DFT-r2SCAN predicts that an In atom (bonded to 6 O; 3.11 Å from the defect) at interstitial H (charge -1; as a hydroxyl; nearest metals In at 2.3 Å, In at 2.6 Å, In at 2.7 Å, In at 2.9 Å and In at 3.0 Å) in In₂O₃ (amorphous) (remark: such values missed their lab check, which had only other elements; a learned potential made the glass; metals trap two of the electrons, and in HSE06 such forms are almost never as stable as charge +1; includes a lasting rearrangement of the glass) has a C_Q (e²qQ/h) of ¹¹⁵In of 154 MHz and an asymmetry η_Q of the quadrupole coupling tensor of 0.24.
r2SCAN with semicore states gives an In atom (bonded to 5 O at 2.11 to 2.23 Å) in amorphous In-Zn oxide (In:Zn = 2:1) (defect-free, quenched sample 3) (remark: such values missed their lab check, which had only other elements; a learned potential made the glass) a C_Q (e²qQ/h) of ¹¹⁵In of 294 MHz.
LAK on r2SCAN geometries gives an In atom (bonded to 6 O at 2.08 to 2.61 Å) in amorphous In-Zn oxide (In:Zn = 1:2) (defect-free, quenched sample 3) (remark: such values missed their lab check, which had only other elements; a learned potential made the glass; the sign means little, as η is near 1) a C_Q (e²qQ/h) of ¹¹⁵In of 133 MHz.
HSE06 on r2SCAN geometries gives an In atom (bonded to 5 O and 1 H; to 6 O without the defect; 2.09 Å from the defect) at an O vacancy holding two H (charge +2; as one H on metal and a hydroxyl; the missing O was bonded to 3 In; nearest metals In at 1.9 Å, In at 2.2 Å, In at 2.7 Å, In at 3.1 Å and In at 3.3 Å) in a-In-Zn-O (cation ratio In:Zn = 5:1) (remark: such values missed their lab check, which had only other elements; a learned potential made the glass; the sign means little, as η is near 1) a C_Q (e²qQ/h) of ¹¹⁵In of -119 MHz.